DFT results

[r²SCAN] tetragonal zircon BiVO4 in I41/amd: calculated density = 6.26 g/cc, energy above the convex hull of competing phases = -61 meV atom⁻¹, E_coh per atom = 5.17 eV/atom [measured: density 6.25 g/cm³ (dreyerite, X-ray)]
[r²SCAN] Pd5CuHg3 in P-31m: calculated density = 13.52 g/cc, energy above the convex hull of competing phases = 20 meV atom⁻¹, E_coh per atom = 3.04 eV/atom, total DOS at the Fermi energy = 0.40 per eV per atom
[r²SCAN] Sr₃LaNi₄H₁₂ (strontium lanthanum nickel hydride) in Im3̄m: calculated density = 5.47 g/cc, energy above the convex hull of competing phases = 41 meV atom⁻¹, E_coh per atom = 3.26 eV/atom, total DOS at the Fermi energy = 0.19 per eV per atom
[r2SCAN+U] 2H-BaNiO₃: calculated density = 6.13 g/cc, energy above the convex hull of competing phases = -69 meV atom⁻¹
[r²SCAN] SrPbTi₂S₆ (strontium lead titanium sulfide) in P2₁/m: calculated density = 4.51 g/cc, energy above the convex hull of competing phases = 19 meV atom⁻¹, E_coh per atom = 4.68 eV/atom
[r²SCAN] DyAlWO₆ (dysprosium aluminum tungsten oxide) in Pna2₁: calculated density = 7.90 g/cc, energy above the convex hull of competing phases = -17 meV atom⁻¹
[r²SCAN] TbNiAl₄Ge₂ (terbium nickel aluminum germanide) in R3̄m: calculated density = 5.29 g/cc, energy above the convex hull of competing phases = -50 meV atom⁻¹, total DOS at the Fermi energy = 0.16 per eV per atom
[r²SCAN] TiNbAlB₆ (titanium niobium aluminum boride) in P6̄m2: calculated density = 4.95 g/cc, energy above the convex hull of competing phases = 31 meV atom⁻¹, E_coh per atom = 6.37 eV/atom, total DOS at the Fermi energy = 0.17 per eV per atom
[r2SCAN+U] TaV₃O₁₀ (tantalum vanadium oxide) in P1: calculated density = 5.45 g/cc, energy above the convex hull of competing phases = 67 meV atom⁻¹
[r²SCAN] Ti₂CS in P6₃/mmc: calculated density = 4.66 g/cc, energy above the convex hull of competing phases = -56 meV atom⁻¹, E_coh per atom = 6.40 eV/atom, total DOS at the Fermi energy = 0.24 per eV per atom [measured: density 4.62 g/cm³ (211 MAX phase)]
[r²SCAN] RuPdAs₆ (ruthenium palladium arsenide) in Pn3̄: calculated density = 6.98 g/cc, energy above the convex hull of competing phases = -33 meV atom⁻¹, E_coh per atom = 3.78 eV/atom, total DOS at the Fermi energy = 0.02 per eV per atom
[r2SCAN+rVV10] BiTh₃Te₂ (bismuth thorium telluride) in P3̄m1: calculated density = 11.06 g/cc, energy above the convex hull of competing phases = 7 meV atom⁻¹, E_coh per atom = 5.48 eV/atom, total DOS at the Fermi energy = 0.55 per eV per atom